| formula | symmetry | functional | result |
|---|---|---|---|
| Li4Y3SbSe8 | R-3m | r2SCAN | avg. Bader vol. (Li) 4.1 Å3; avg. Bader vol. (Y) 15.0 Å3; avg. Bader vol. (Sb) 21.2 Å3; avg. Bader vol. (Se) 36.2 Å3 |
| Pd6LaSb4 | P-6m2 | r2SCAN | DOS(EF) (with SOC) 0.35 per eV per atom |
| Ca8Bi5Te | I-4 | r2SCAN+rVV10 | free-carrier plasma frequency 1.62 eV; root-mean-square Fermi velocity 2.65 ×10⁵ m/s; ρ0 × λ 54.3 ×10⁻¹⁶ Ω m² |
| CaRuAs2 | P4/nmm | r2SCAN | reflection dip wavelength λ_dip 460 nm; reflectivity at the dip wavelength 42 % |